DFT results

* RuIr (P4/mmm), neutral H interstitial, 32-atom cell, Ir-rich: MACE-MPA-0 (machine-learned potential) E_f 0.33 eV
* Sb4STe5 (P1, #1), neutral interstitial Sb (Sb_i), 30-atom simulation cell, with respect to the elemental phases: PET-OMAD-S+D3(BJ) (machine-learned potential) E_f 1.60 eV
* dhcp Al (P6_3/mmc, #194), neutral H interstitial (H_i), 48-atom simulation cell, with respect to the elemental phases: PBE E_f 0.66 eV
* MnHfBe24 (C2/m, #12), neutral Be vacancy defect (Vac_Be) (site 1 of 10), 26-atom simulation cell, with respect to the elemental phases: AM05 (remark: doubtful: it includes the strain energy of another functional's geometry) E_f 2.30 eV
* Ga3InTe2Se2 (P3m1, #156), neutral antisite Ga on the Se sublattice (Ga_Se) (site 2 of 2), 32-atom simulation cell, with respect to the elemental phases: PBE+D4 (remark: doubtful: it includes the strain energy of another functional's geometry) E_f 2.20 eV
* NaSbO2 (C2/c), neutral Na vacancy, 32-atom cell, from the pure elements: PBEsol E_f 3.13 eV
* SbIn2As3 (P-6m2, #187), neutral antisite In on the Sb sublattice (In_Sb), 24-atom simulation cell, with respect to the elemental phases: MACE-MPA-0 (machine-learned potential) E_f -0.32 eV
* SnTiSr2O6 (I4/m, #87), neutral antisite Ti on the Sr sublattice (Ti_Sr), 30-atom simulation cell, with respect to the elemental phases: PBE E_f 2.00 eV
* Ga3As2Sb (Cm, #8), neutral antisite As on the Sb sublattice (As_Sb), 30-atom simulation cell, with respect to the elemental phases: PBE E_f -0.38 eV
* In2SbAs (P-4m2, #115), neutral Cu interstitial (Cu_i), 32-atom simulation cell, with respect to the elemental phases: PBEsol (remark: doubtful) E_f 1.08 eV
* Nb4TaN5 (P-6m2, #187), neutral N vacancy defect (Vac_N) (site 2 of 3), 40-atom simulation cell, with respect to the elemental phases: PBEsol E_f 4.78 eV
* Ba2OS (R-3m, #166), neutral interstitial O (O_i), 28-atom simulation cell, with respect to the elemental phases: PBEsol (remark: doubtful) E_f -1.30 eV
* Re (P6_3/mmc, #194), neutral interstitial Re (Re_i), 36-atom simulation cell, with respect to the elemental phases: EAM (force field) E_f 13.28 eV
* MoWSSe3 (P3m1, #156), neutral Se vacancy defect (Vac_Se) (site 1 of 3), 24-atom simulation cell, with respect to the elemental phases: PBE (remark: doubtful: it includes the strain energy of another functional's geometry) E_f 2.57 eV
* Cd3SSe2 (Cm, #8), neutral Cd vacancy defect (Vac_Cd) (site 6 of 6), 36-atom simulation cell, with respect to the elemental phases: PBEsol (remark: doubtful) E_f 3.57 eV
* GaNbO4 (Pmc21), neutral O vacancy (site 2 of 4), 24-atom cell, from the pure elements: PBE (remark: doubtful: it includes the strain energy of another functional's geometry) E_f 5.51 eV